- GaAs in F-43m, P on As's site at the Ga core of the Lomer edge dislocation, Burgers vector 1/2⟨110⟩, line along ⟨110⟩, glide plane (001), core structure: 5/7 ring, one defect per 16.0 Å of line: r2SCAN (remark: the crystal between the cell's cores is strongly sheared) shortest interatomic distance to P at the core in charge state 0 2.31 Å, q_Löwdin(P) at the dislocation core, defect charge q = 0 -0.06 e, distance r from the core center, most stable site, charge state 0 5.8 Å, ΔV/V (Voronoi) of its most favorable site in the clean core (q = 0) -7.2 %